DFT results

At the rev-vdW-DF2 level, the reaction Ti(CH$_3$)Cl* → TiCl* + CH$_3$* on Al-terminated Al$_3$Ti(110) precovered with 5.7 Al(CH$_3$) per nm² (1.4 nm² cell) (remark: the layer has a lower arrangement that the search missed; the saddle has no imaginary mode on a rigid slab; the search may have missed a lower arrangement of the layer) shows a Ti-C separation at the saddle point for the dissociating bond of 3.76 Å, a transition-state net Bader charge of the adsorbate of -0.57 e and a ZPE correction to the forward barrier of -0.01 eV.